Hf2HgI2Br2 (No. 12) / DFT (PBEsol) / bulk modulus B_0: 16 GPa
VNi (P21/m) / SevenNet-l3i5 (machine-learned potential) / bulk modulus B_0: 204 GPa
BaCa8AsP5 (No. 1) / r2SCAN meta-GGA / bulk modulus B_0: 42 GPa
ZrHfMo (P3m1) / HSE06 hybrid DFT / bulk modulus B_0: 132 GPa
zirconium gold germanide ZrAuGe (No. 187) / PET-OMAD-S (machine-learned potential) / bulk modulus B_0: 133 GPa
CaLu2Au3 (P4/mmm) / PET-MAD-S 1.6 (machine-learned potential) / bulk modulus B_0: 71 GPa
K2Li4PSb (No. 25) / PBEsol+D4 / bulk modulus B_0: 21 GPa
AuAg2In intermetallic (No. 139) / HSE06 hybrid DFT / bulk modulus B_0: 95 GPa
RhIn2 intermetallic (No. 225) / DFT-LDA / bulk modulus B_0: 118 GPa
Zr4HfRu intermetallic (No. 123) / DFT (PBEsol) / bulk modulus B_0: 119 GPa
Tl4As3Bi (No. 215) / DFT (PBEsol) / bulk modulus B_0: 41 GPa
In4AlGaAs4Sb2 (P1) / DFT (PBEsol) (remark: doubtful: it relaxed to a cell whose proportions differ from the given one's by over 8%) / bulk modulus B_0: 54 GPa